{"formula": "Hf at the Mo site near the interface of a-HfO₂ on ML MoS₂", "case": "interface 2, 3.0 Å into the single-layer MoS₂, bonded to 6 S", "xc": "TASK", "remark": "one site in one model; a broken-symmetry spin state", "+1/0 transition energy above the valence-band top of single-layer MoS₂ [eV]": 0.11, "0/-1 transition energy above the valence-band top of single-layer MoS₂ [eV]": 0.66}